Computed values

La2YCd (P4/mmm) by hybrid DFT (HSE06) → bulk modulus B_0 36 GPa
Ti2TaN3 (titanium tantalum nitride) (Immm) by DFT-PBEsol → bulk modulus B_0 317 GPa
CdSc2ZrO (cadmium scandium zirconium oxide) (P4/mmm) by DFT-PBEsol → bulk modulus B_0 120 GPa
Nb-Ni-Sn compound NbNiSn (F-43m) by hybrid DFT (HSE06) → bulk modulus B_0 160 GPa